1. monoclinic Rb2AsGeH in P21/m, no. 11: SG4 isotropic shear modulus μ (Hill approximation) 8.83 GPa, VRH-averaged elastic modulus E 23.18 GPa, Hill-averaged Poisson ratio 0.312, longitudinal sound speed in the polycrystalline material 2.913 km s⁻¹, transverse sound velocity v_t of the polycrystalline aggregate 1.522 km s⁻¹
2. trigonal Ni12Hf2Si7 in P-3, no. 147: MACE-MPA-0 (machine-learned potential) isotropic shear modulus μ (Hill approximation) 63.93 GPa, VRH-averaged elastic modulus E 169.5 GPa, elastic stiffness constant C11 255.2 GPa, elastic stiffness constant C12 120.0 GPa, elastic stiffness constant C13 135.2 GPa, elastic stiffness constant C33 183.2 GPa
3. cubic HgCdBe6Te8 in F-43m, no. 216: MACE-MPA-0 (machine-learned potential) isotropic shear modulus μ (Hill approximation) 30.64 GPa, VRH-averaged elastic modulus E 78.75 GPa, elastic stiffness constant C11 89.08 GPa, elastic stiffness constant C12 47.02 GPa, elastic stiffness constant C44 39.44 GPa, Hill-averaged Poisson ratio 0.285
4. trigonal SnSb4Se7 in P-3m1, no. 164: rev-vdW-DF2 isotropic shear modulus μ (Hill approximation) 25.13 GPa, VRH-averaged elastic modulus E 62.38 GPa, elastic stiffness constant C11 88.43 GPa, elastic stiffness constant C12 24.24 GPa, elastic stiffness constant C13 25.80 GPa, elastic stiffness constant C33 47.49 GPa
5. YbGa2Al2 in I4/mmm: SevenNet-l3i5 (machine-learned potential) isotropic shear modulus μ (Hill approximation) 7.63 GPa, VRH-averaged elastic modulus E 21.88 GPa, elastic stiffness constant C11 76.89 GPa, elastic stiffness constant C12 36.96 GPa, elastic stiffness constant C13 45.71 GPa, elastic stiffness constant C33 88.80 GPa
6. rhombohedral Al2Cd2O5 in R3m, no. 160: MACE-MPA-0 (machine-learned potential) isotropic shear modulus μ (Hill approximation) 31.44 GPa, VRH-averaged elastic modulus E 87.59 GPa, elastic stiffness constant C11 164.9 GPa, elastic stiffness constant C12 121.3 GPa, elastic stiffness constant C13 92.83 GPa, elastic stiffness constant C33 307.5 GPa
7. tetragonal TaNa2CsSe4 in I-42m, no. 121, on the lattice of CsNa2VSe4: DFT (r2SCAN) isotropic shear modulus μ (Hill approximation) 7.00 GPa, VRH-averaged elastic modulus E 19.16 GPa, elastic stiffness constant C11 46.92 GPa, elastic stiffness constant C12 22.75 GPa, elastic stiffness constant C13 14.61 GPa
8. rhombohedral ZrHf5Se3 in R3, no. 146: MACE-MPA-0 (machine-learned potential) isotropic shear modulus μ (Hill approximation) 64.99 GPa, VRH-averaged elastic modulus E 166.0 GPa, elastic stiffness constant C11 224.2 GPa, elastic stiffness constant C12 89.73 GPa, elastic stiffness constant C13 71.46 GPa, elastic stiffness constant C33 206.5 GPa